Task: estimate the ωB97M(2)//PBE0-D3(BJ) result for the gas-phase reaction FeCpH(CO)2 → FeH(CO)2 + Cp (remark: not checked against measurements; far from the other functionals; a ground state's spin is unsure).
Answer: bond dissociation enthalpy at 298 K 638.8 kJ/mol

Q: What does r²SCAN give for B on Si's site near the interface of amorphous SiO2 on amorphous InGaZnO4 (model 2) (3.0 Å into the amorphous SiO2 from interface 1) (remark: one site in one model; shallow levels aren't counted; includes a wider rearrangement of the stack)?
A: The stable charge with the Fermi level at the VBM of amorphous InGaZnO4 is 0.00 e and the stable charge with the Fermi level at the CBM of amorphous InGaZnO4 is -1 e.

Q: What does RPBE//r²SCAN+rVV10 give for the etch step (*NH)(*O)2SiF + H2O(g) → (*O)2SiF(OH) + *NH2 (H2O breaking the Si-N back bond; NH in place of one of the site's O neighbours) on hydroxylated α-cristobalite SiO₂(101) with 4.9 single silanols per nm² (1.63 nm² slab cell) (remark: not checked against measurements)?
A: The adsorption energy before reaction (negative if bound) is -0.32 eV and the reaction energy (from the separated reactants to the product, at the best site found) is 0.70 eV.

Q: What does DD-RSH-CAM give for substitutional P on the As site in arsenic triselenide (As₂Se₃) (space group C2/m) (4i Wyckoff site, 3 Se neighbours, mean distance 2.47 Å) (remark: this charge state isn't settled)?
A: The distance from the P atom to its nearest neighbour, Se (charge 0) is 2.27 Å, the displacement of the P atom from the lattice site (charge 0) is 0.12 Å, the distance from the P atom to its nearest neighbour, Se (charge -2) is 2.28 Å, the displacement of the P atom from the lattice site (charge -2) is 0.70 Å, the distance from the P atom to its nearest neighbour, Se (charge -4) is 2.26 Å and the displacement of the P atom from the lattice site (charge -4) is 0.71 Å.

Task: estimate the B2GP-PLYP-D3(BJ)//ωB97X-D3(BJ) result for gaseous ZnEt2(OMe2) (name: (dimethyl ether)diethylzinc) (remark: not checked against measurements; more diffuse functions might bind the anion more; the ion is at best metastable).
Answer: anion vertical detachment energy (the anion is in loosely held pieces) 0.21 eV

Task: estimate the rev-vdW-DF2 result for the conversion of SiI* + H* to HI* + Si* over IrSi(011) with Si termination (b the shortest axis, c the longest) (remark: not checked against measurements; an adsorbate has partly split).
Answer: reaction energy (each species adsorbed separately) 1.19 eV

Q: What does LAK ΔSCF on r²SCAN geometries give for an added F atom (bonded to 5 Ti at 2.25 to 2.35 Å; in the electrode's outer plane) at F on N's site (in the electrode's outer plane) in a stack of m-HfO₂(010) with TiN(001) top and bottom electrodes and 3.7 additional O atoms per nm² (remark: atoms' shifts narrowly missed their lab check; one small model of the interface; the oxide's binding energies are probably too high)?
A: The core-level F 1s binding energy (from the Fermi level, calibrated to one measured line) is 686.18 eV.

Q: What does transition-state theory on r²SCAN-D4//PBE0-D3(BJ) with Lindemann falloff give for the gas-phase reaction Al(CH3CH2CH2CH2)(CH3)2 → AlH(CH3)2 + CH3CH2CHCH2 (remark: the same calculation in ωB97M-V missed its lab check on main-group rates; the saddle lies below the separated products)?
A: The log10 of the rate constant in s⁻¹ (300 °C, in 100 Pa of N2) is 3.6.